Simulation summary

With r2SCAN meta-GGA, we obtain for substitutional C on the N site (next to 3 Hf and 3 Zr) in Hf3Zr5N8 (R-3m, no. 166) (1-in-16 replacement) a substitution energy of 1.23 eV.
Calculations on substitutional F on the O site (site 1 of 4) in strontium stannate (C2221, no. 20) (1-in-24 replacement) with SevenNet-l3i5 (machine-learned potential) yield a substitution energy of -0.73 eV.
Calculations on substitutional Cd on the Pd site in SrPdIn (Pnma, no. 62) (1-in-8 replacement) with rev-vdW-DF2 (remark: doubtful: it includes the strain energy of another functional's geometry) yield a substitution energy of 0.82 eV.
With DFT (PBEsol), we obtain for substitutional In on the Al site in HfRh4Zn2Al (P4/mmm, no. 123) (1-in-4 replacement) a substitution energy of 1.43 eV.
With r2SCAN meta-GGA, we obtain for Ni substituting for Si in fluorite-type CoSi2 (Fm-3m) (1 in 32) a substitution energy of 1.33 eV.
Calculations on substitutional Cu on the Zn site in SrPt2ZnIn (I-4m2, no. 119) (1-in-5 replacement) with MACE-MPA-0 (machine-learned potential) yield a substitution energy of 0.61 eV.
With PET-OMAD-S+D3(BJ) (machine-learned potential), we obtain for substitutional Se on the Te site in Cd3ZnS3Te (R3m, no. 160) (1-in-4 replacement) a substitution energy of -0.67 eV.
Calculations on Ag substituting for Rh in Ir4Rh (C2/m) (1 in 6) with HSE06 hybrid DFT (remark: doubtful: it includes the strain energy of another functional's geometry) yield a substitution energy of 1.80 eV.